Simulation summary

amorphous indium-gallium oxide (1:5 In:Ga), O atom (bonded to 1 In and 2 Ga at 1.80 to 2.16 Å), defect-free, melt-quenched sample 5 | HSE06 on r²SCAN geometries (remark: such values missed their lab check; a learned potential made the glass) | ¹⁷O C_Q: 5.24 MHz
amorphous phase of In-Ga-Zn-O with 1:3:6 cation stoichiometry, O atom (bonded to 1 Ga and 2 Zn; 2.46 Å from the defect) at an O vacancy holding one H (charge -1; as H on metal; the missing O was bonded to 1 In, 1 Ga and 2 Zn; nearest metals Zn at 1.5 Å, Ga at 1.7 Å, Zn at 2.0 Å, In at 2.6 Å and Ga at 3.5 Å) | LAK on r²SCAN geometries (remark: such values missed their lab check; a learned potential made the glass; metals trap two of the electrons, and in HSE06 such forms are almost never as stable as charge +1) | ¹⁷O C_Q: 5.67 MHz
amorphous phase of In-Ga-Zn-O with 3:2:1 cation stoichiometry, O atom (bonded to 3 In and 1 Zn; 2.97 Å from the defect) at an O vacancy (charge 0; the missing O was bonded to 2 In, 1 Ga and 1 Zn; nearest metals Ga at 1.5 Å, In at 2.1 Å, In at 2.6 Å, Zn at 2.9 Å and Zn at 3.0 Å) | r2SCAN (remark: such values missed their lab check; a learned potential made the glass) | ¹⁷O C_Q: -3.70 MHz | quadrupolar asymmetry parameter ηQ: 0.65
amorphous In-Zn oxide (In:Zn = 1:3), O atom (bonded to 4 Zn; 3.56 Å from the defect) at interstitial H (charge -1; as a hydroxyl; nearest metals Zn at 2.2 Å, Zn at 2.4 Å, Zn at 2.5 Å, Zn at 2.5 Å and Zn at 2.6 Å) | r2SCAN (remark: such values missed their lab check; a learned potential made the glass; it may ionize in a larger cell; metals trap two of the electrons, and in HSE06 such forms are almost never as stable as charge +1) | ¹⁷O C_Q: 3.41 MHz | quadrupolar asymmetry parameter ηQ: 0.44
amorphous indium-zinc oxide (1:5 In:Zn), O atom (bonded to 4 Zn; 3.15 Å from the defect) at interstitial H (charge +1; as a hydroxyl; nearest metals Zn at 2.3 Å, Zn at 2.4 Å, Zn at 2.5 Å, Zn at 2.5 Å and Zn at 2.8 Å) | r2SCAN (remark: such values missed their lab check; a learned potential made the glass; the sign means little, as η is near 1) | ¹⁷O C_Q: -2.86 MHz | quadrupolar asymmetry parameter ηQ: 0.97
amorphous indium-gallium oxide (1:2 In:Ga), O atom (bonded to 1 In and 2 Ga; 3.71 Å from the defect) at an O vacancy (charge +2; the missing O was bonded to 1 In and 2 Ga; nearest metals Ga at 2.0 Å, Ga at 2.1 Å, In at 2.2 Å, Ga at 3.3 Å and Ga at 3.5 Å) | r2SCAN (remark: such values missed their lab check; a learned potential made the glass) | ¹⁷O C_Q: 5.34 MHz | quadrupolar asymmetry parameter ηQ: 0.33
amorphous In-Ga oxide (In:Ga = 3:1), O atom (bonded to 2 In and 1 Ga; 3.37 Å from the defect) at interstitial H (charge -1; as H on metal; nearest metals In at 1.8 Å, In at 2.0 Å, Ga at 2.9 Å, In at 3.1 Å and In at 3.3 Å) | r2SCAN (remark: such values missed their lab check; a learned potential made the glass; usually not the lowest form at this charge) | ¹⁷O C_Q: 5.77 MHz | quadrupolar asymmetry parameter ηQ: 0.50
amorphous gallium-zinc oxide (5:1 Ga:Zn), O atom (bonded to 3 Ga; 2.87 Å from the defect) at an O vacancy holding one H (charge +1; as H on metal; the missing O was bonded to 3 Ga; nearest metals Ga at 1.9 Å, Ga at 2.0 Å, Ga at 2.1 Å, Ga at 3.0 Å and Ga at 3.5 Å) | HSE06 on r²SCAN geometries (remark: such values missed their lab check; a learned potential made the glass) | ¹⁷O C_Q: 4.36 MHz
amorphous phase of In-Ga-Zn-O with 1:2:1 cation stoichiometry, O atom (bonded to 1 In, 2 Ga and 1 Zn at 1.93 to 2.30 Å), defect-free, melt-quenched sample 7 | HSE06 on r²SCAN geometries (remark: such values missed their lab check; a learned potential made the glass) | ¹⁷O C_Q: 1.16 MHz
amorphous gallium-zinc oxide (2:1 Ga:Zn), O atom (bonded to 2 Ga; 2.91 Å from the defect) at an O vacancy with two H 3.4 and 5.8 Å away (charge +2; as one H on metal and a hydroxyl; the missing O was bonded to 2 Ga and 1 Zn; the metals nearest to the vacant site are Ga at 1.7 Å, Ga at 2.0 Å, Zn at 2.2 Å, Ga at 3.3 Å and Zn at 3.4 Å) | HSE06 on r²SCAN geometries (remark: such values missed their lab check; a learned potential made the glass; includes a lasting rearrangement of the glass) | ¹⁷O C_Q: -5.47 MHz
amorphous In-Ga-Zn oxide (In:Ga:Zn = 1:4:1), O atom (bonded to 1 In and 2 Ga at 1.79 to 2.11 Å), defect-free, quenched sample 3 | HSE06 on r²SCAN geometries (remark: such values missed their lab check; a learned potential made the glass) | ¹⁷O C_Q: 4.43 MHz
amorphous Ga-Zn oxide (Ga:Zn = 1:2), O atom (bonded to 1 Ga and 3 Zn at 1.86 to 2.12 Å), defect-free, quenched sample 7 | HSE06 on r²SCAN geometries (remark: such values missed their lab check; a learned potential made the glass) | ¹⁷O C_Q: -2.85 MHz
amorphous indium-zinc oxide (1:2 In:Zn), O atom (bonded to 4 In at 2.16 to 2.21 Å), defect-free, melt-quenched sample 3 | HSE06 on r²SCAN geometries (remark: such values missed their lab check; a learned potential made the glass; the sign means little, as η is near 1) | ¹⁷O C_Q: -1.18 MHz
amorphous phase of In-Ga-Zn-O with 3:1:1 cation stoichiometry, O atom (bonded to 1 In and 2 Ga; to 2 In and 2 Ga without the defect; 3.61 Å from the defect) at an O vacancy (charge +2; the missing O was bonded to 2 In and 2 Zn; nearest metals Zn at 2.2 Å, In at 2.5 Å, Zn at 2.6 Å, In at 2.7 Å and Zn at 3.6 Å) | LAK on r²SCAN geometries (remark: such values missed their lab check; a learned potential made the glass) | ¹⁷O C_Q: 4.59 MHz
amorphous gallium-zinc oxide (1:5 Ga:Zn), O atom (bonded to 4 Zn; 2.49 Å from the defect) at an O vacancy holding one H (charge +1; as H on metal; the missing O was bonded to 1 Ga and 2 Zn; nearest metals Zn at 1.7 Å, Zn at 1.8 Å, Ga at 2.9 Å, Zn at 3.0 Å and Zn at 3.5 Å) | HSE06 on r²SCAN geometries (remark: such values missed their lab check; a learned potential made the glass) | ¹⁷O C_Q: 4.08 MHz
amorphous In-Zn oxide (In:Zn = 2:1), O atom (bonded to 3 In at 2.05 to 2.21 Å), defect-free, quenched sample 3 | HSE06 on r²SCAN geometries (remark: such values missed their lab check; a learned potential made the glass) | ¹⁷O C_Q: 2.97 MHz
amorphous In-Ga oxide (In:Ga = 1:1), O atom (bonded to 2 In and 1 Ga; 4.00 Å from the defect) at interstitial H (charge -1; as a hydroxyl; nearest metals In at 2.5 Å, In at 2.5 Å, In at 2.6 Å, In at 2.8 Å and Ga at 3.0 Å) | LAK on r²SCAN geometries (remark: such values missed their lab check; a learned potential made the glass; metals trap two of the electrons, and in HSE06 such forms are almost never as stable as charge +1; includes a lasting rearrangement of the glass) | ¹⁷O C_Q: 5.38 MHz
amorphous gallium-zinc oxide (1:1 Ga:Zn), O atom (bonded to 2 Ga and 2 Zn; to 2 Ga and 1 Zn without the defect; 3.46 Å from the defect) at an O vacancy holding one H (charge -1; as H on metal; the missing O was bonded to 2 Ga and 1 Zn; nearest metals Zn at 1.7 Å, Ga at 1.7 Å, Ga at 2.1 Å, Zn at 3.4 Å and Ga at 3.5 Å) | LAK on r²SCAN geometries (remark: such values missed their lab check; a learned potential made the glass; metals trap two of the electrons; the sign means little, as η is near 1) | ¹⁷O C_Q: -2.46 MHz
amorphous phase of In-Ga-Zn-O with 10:1:1 cation stoichiometry, O atom (bonded to 4 In; 2.72 Å from the defect) at interstitial H (charge -1; as a hydroxyl; nearest metals Zn at 2.5 Å, In at 2.6 Å, In at 2.8 Å, In at 2.9 Å and In at 3.3 Å) | LAK on r²SCAN geometries (remark: such values missed their lab check; a learned potential made the glass; it may ionize in a larger cell; metals trap two of the electrons, and in HSE06 such forms are almost never as stable as charge +1; the sign means little, as η is near 1) | ¹⁷O C_Q: -3.10 MHz
am-Ga₂O₃, O atom (bonded to 3 Ga; 2.86 Å from the defect) at an O vacancy (charge 0; the missing O was bonded to 3 Ga; nearest metals Ga at 1.6 Å, Ga at 1.7 Å, Ga at 1.8 Å, Ga at 3.2 Å and Ga at 3.4 Å) | LAK on r²SCAN geometries (remark: such values missed their lab check; a learned potential made the glass) | ¹⁷O C_Q: 3.99 MHz
amorphous phase of In-Ga-Zn-O with 2:3:1 cation stoichiometry, O atom (bonded to 1 In and 2 Ga; 3.55 Å from the defect) at interstitial H (charge -1; as a hydroxyl; nearest metals Ga at 2.3 Å, Ga at 2.4 Å, In at 2.7 Å, In at 2.8 Å and In at 3.0 Å) | HSE06 on r²SCAN geometries (remark: such values missed their lab check; a learned potential made the glass; metals trap two of the electrons, and in HSE06 such forms are almost never as stable as charge +1; includes a lasting rearrangement of the glass) | ¹⁷O C_Q: 4.32 MHz
amorphous phase of In-Ga-Zn-O with 1:3:2 cation stoichiometry, O atom (neighbours Ga at 1.86 Å (which has 4 O), Ga at 1.90 Å (4 O), Zn at 2.08 Å (5 O); 2.82 Å from the defect) at an O vacancy holding one H (charge +1; as H on metal; the missing O was bonded to 2 Ga and 1 Zn; nearest metals Ga at 1.8 Å, Zn at 2.0 Å, Ga at 2.8 Å, Zn at 3.3 Å and Ga at 3.5 Å) | r2SCAN (remark: such values missed their lab check; a learned potential made the glass; includes a lasting rearrangement of the glass) | ¹⁷O C_Q: 5.99 MHz | quadrupolar asymmetry parameter ηQ: 0.38
amorphous indium-gallium oxide (2:1 In:Ga), O atom (bonded to 1 In and 2 Ga; 3.38 Å from the defect) at an O vacancy holding two H (charge +2; as one H on metal and a hydroxyl; the missing O was bonded to 2 In and 1 Ga; nearest metals Ga at 1.9 Å, In at 2.2 Å, In at 2.2 Å, In at 3.4 Å and In at 3.7 Å) | LAK on r²SCAN geometries (remark: such values missed their lab check; a learned potential made the glass) | ¹⁷O C_Q: 3.94 MHz
melt-quenched amorphous InGaZnO₄ (quench rate 3 K/ps), O atom (bonded to 2 In, 1 Ga and 1 Zn; 3.62 Å from the defect) at an O vacancy (charge +2; the missing O was bonded to 2 In, 1 Ga and 1 Zn; nearest metals Zn at 2.3 Å, Ga at 2.3 Å, In at 2.4 Å, In at 2.4 Å and Zn at 3.7 Å) | r2SCAN (remark: such values missed their lab check; a learned potential made the glass; the sign means little, as η is near 1) | ¹⁷O C_Q: 1.50 MHz | quadrupolar asymmetry parameter ηQ: 0.91